Computed values

ordered Mg0.75Cd0.25O [Pmmm] | r²SCAN | lowest zone-center optical phonon frequency (negative if imaginary): 114.8 cm^-1 | direction-averaged lattice contribution to the thermal conductivity at 300 K: 7.931 W m-1 K-1 | Tr(κL)/3 at 300 K with zero isotopic mass variance: 8.064 W m-1 K-1
PdTa [P4/nmm], (001) plane strained biaxially by -1.5% | PET-OMat-S (machine-learned potential) | ΔE vs. the undeformed cell: 6.260 meV per atom | direction-averaged in-plane stress σip (positive for tension): -3.863 GPa
ZnAg2GeTe4 [I-4] | r²SCAN (remark: doubtful) | c-axis lattice thermal conductivity at 300 K: 1.555 W m-1 K-1
ZnTiSi [Cmcm] | GGA-PBEsol | bulk elastic modulus: 117 GPa